Simulation summary

According to r²SCAN, Nb5Ru4Si4 (space group #87) has a Nb 4d orbital occupancy per atom of 4.3, a mean energy of the filled niobium 4d states measured from the Fermi level of -2.53 eV, a Ru 4d orbital occupancy per atom of 7.3, a mean energy of the filled ruthenium 4d states measured from the Fermi level of -3.22 eV, a Si 3p orbital occupancy per atom of 2.8 and a mean energy of the filled silicon 3p states measured from the Fermi level of -3.91 eV.
At the r²SCAN level, Zr5Ir3 (space group #193) shows a L* (CIELAB colour) of 80, a CIELAB a* of 1, a b* coordinate in CIELAB colour space of 3 and a CIE 1976 a,b chroma of 3.
At the r²SCAN level, OsSbAs (space group #31) shows a minimum Os–As interatomic distance of 2.48 Å and a minimum Os–Sb interatomic distance of 2.62 Å.
At the r²SCAN level, ZrPtCu4 (space group #216) (remark: metallic, and in good metals electrons carry most of the heat) shows an electronic contribution to the thermal conductivity at 300 K (Wiedemann–Franz law) of 35 W m-1 K-1, a ratio of bulk modulus to shear modulus of 2.44, a compressional wave velocity of 5.06 km/s, a S-wave velocity VS of 2.60 km/s, a Debye-averaged speed of sound of 2.91 km/s, a Debye temperature θD of 365 K and a κ_min of 1.0 W m-1 K-1.
At the r2SCAN+rVV10 level, C16H10CdCl2N10S2 (space group #2) shows a C24 of -1.1 GPa, a C25 of -0.1 GPa, a C26 of -2.1 GPa, a C34 of 3.2 GPa, a C35 of 3.6 GPa and a C36 of 6.2 GPa.
According to r²SCAN, InAlF4 (space group #123) has a minimum Al–F interatomic distance of 1.78 Å and a minimum In–F interatomic distance of 2.92 Å.
At the r2SCAN+rVV10 level, C6H3Cl2OTl (space group P21/c) shows a CBM effective mass of 2.00 m_e.
According to r²SCAN, VCu (space group #11) has a mean atoms-in-molecules (AIM) charge on V of 0.71 e and a mean atoms-in-molecules (AIM) charge on Cu of -0.71 e.
At the r²SCAN level, IrP2O7 (space group P-1) shows a ∂Eg/∂p of -27.4 meV/GPa, a computed band gap volume deformation potential of 1.57 eV, a computed derivative of the smallest direct gap with respect to ln V of 1.31 eV, a logarithmic derivative of the magnetic moment with respect to volume of -0.29 and a bulk modulus of elasticity of 57.5 GPa.
According to r²SCAN, Y2CoZnC (space group #123) has a resistivity–mean free path product along the worst axis of 20.2 ×10⁻¹⁶ Ω m².
According to r²SCAN, Pd12PtSn3 (space group #123) has an average volume per atom of 15.8 Å^3/atom.
At the r²SCAN level, Ca2FeH6 (space group Fm-3m) shows a Fe 3d orbital occupancy per atom of 7.2, an occupied Fe 3d band centre relative to the VBM of -0.60 eV, a H 1s orbital occupancy per atom of 1.4 and an occupied H 1s band centre relative to the VBM of -3.45 eV.